Simulation summary

aqueous-phase HF2⁻ attack cleaving the Hf–N linkage of the HfF3-NH2 cluster representing an oxidized hafnium nitride surface, 3 further explicit waters, etchant at 1 mol/L, a path on which the metal first binds the new group by ωB97M-V/SMD//B3LYP-D4 (remark: this method missed its lab check; includes the metal's uptake of water; the metal may hold too few waters) → Gibbs free energy of the reactant complex relative to the separated reactants at 25 °C -154.3 kJ mol⁻¹, activation free energy ΔG‡ from the isolated reactants to TS1 at 25 °C (H transfer with formation of the Hf-F bond) -128.8 kJ mol⁻¹, Gibbs free energy of the first intermediate (bond intact, new non-water ligand on the metal) relative to the separated reactants at 25 °C -189.9 kJ mol⁻¹, relative free energy of TS2 at 25 °C (Hf-F bond formation, separated reactants taken as zero) -165.5 kJ mol⁻¹, ΔG of the second intermediate vs. separated reactants (bond intact, new ligand other than H2O on the metal, 25 °C) -227.4 kJ mol⁻¹, Gibbs free energy change from the isolated reactants to transition state 3 (hafnium–nitrogen bond scission) at 25 °C -182.3 kJ mol⁻¹
amorphous In-Ga-O with In:Ga = 1:5, O atom (bonded to 3 Ga; 2.81 Å from the defect) at an O vacancy (charge +2; the missing O was bonded to 3 Ga; nearest metals Ga at 1.9 Å, Ga at 1.9 Å, Ga at 2.0 Å, Ga at 3.5 Å and Ga at 3.6 Å) by HSE06 on r²SCAN geometries (remark: such values missed their lab check; a learned potential made the glass) → ¹⁷O quadrupole coupling C_Q (eQV_zz/h) 6.13 MHz
a shorted capacitor of polar (Pca21) Hf0.5Zr0.5O2 (001) between Si-ended CoSi2(001) electrodes, 8 cation planes thick, ordered alloy, fluorite-type CoSi2 strained to fit the film, abrupt single-domain model, polarization counted from cubic fluorite, with 1/2 N added for each outermost cation at its top interface, polarized toward the top interface, at the interface that the polarization points toward by r²SCAN+rVV10 (remark: not checked against measurements; the electrode is strained by up to 5.1%; the film reconstructed here) → area-normalised count of contacts from film zirconium to electrode silicon 15.1 per nm², smallest interatomic separation between film-side Zr and electrode-side Si 2.86 Å, mean interfacial bond length between film Zr and electrode Si 3.17 Å, area-normalised count of contacts from film hafnium to electrode silicon 11.4 per nm², smallest interatomic separation between film-side Hf and electrode-side Si 3.27 Å, mean interfacial bond length between film Hf and electrode Si 3.32 Å
aqueous conversion of [Zr(C3H3O4)(OH)(H2O)4]²⁺ (pentagonal bipyramidal, singlet, ligand bound by 2 carboxyl O, protonated at carboxyl O) to [Zr(C3H3O4)(OH)(H2O)5]²⁺ (dodecahedral, singlet, ligand bound by 2 carboxyl O, protonated at carboxyl O), balanced by liquid water; ligand, in any protonation state: malonate by r²SCAN-D4/SMD//B3LYP-D4 with no outer waters (remark: not checked against measurements) → ΔG⦵ at 25 °C 2.1 kJ mol⁻¹